[DD-PBE0 on HSE06 geometries] beta-Si3N4, vacancy–germanium defect pair (V_Si–Ge_Si), charge -1, spin 1/2, about C1 symmetry, nucleus: N with 1 N at 1.48 Å, 1 Si at 1.76 Å and 1 Ge at 1.80 Å, part of the defect, 4.04 Å from the atom with the most spin: isotropic part of the nitrogen-14 hyperfine tensor = -0.23 MHz, dipolar hyperfine coupling T of ¹⁴N (A∥ = A_iso + 2T) = 0.09 MHz, ∫(ρ↑ − ρ↓) dV over the atom's Voronoi cell = 0.000 electrons